DFT results

tetragonal K2BaNb3O9 (P4/mmm, no. 123) was studied in r2SCAN, where its computed energy gap equals 0.0 eV.